Computed values

ZnAg3 (Pm-3m, no. 221) / rVV10 (remark: without LO-TO splitting) / highest zone-center phonon frequency: 162 cm-1
SrAs3 (C2/m, no. 12) / HSE / formation energy: -0.66 eV/atom
ordered Hg0.5Zn0.5Te (R3m, no. 160) / r2SCAN0 / calculated smallest direct gap: 1.558 eV
Au2NiSn (P4/mmm) / GGA-PBEsol (remark: without LO-TO splitting) / highest zone-center phonon frequency: 162 cm-1
MgScIrPt (P4mm, no. 99) / TM / volume: 15.9 Å³/atom
GeC (P-6m2, no. 187), -3% biaxial strain in the (0001) plane, other dimensions held / GGA-PBEsol / energy relative to the unstrained cell: 36.11 meV/atom / mean in-plane stress, positive in tension: -16.80 GPa
ordered Ba2Se0.5S2.5 (Cm, no. 8) / GGA-PBEsol / volume: 28.6 Å³/atom
CsKSe (F-43m, no. 216) / GGA-PBEsol / shear modulus (Hill average): 5.17 GPa / Young's modulus (Hill average): 13.95 GPa / elastic constant C11: 25.97 GPa / elastic constant C12: 10.06 GPa / elastic constant C44: 3.85 GPa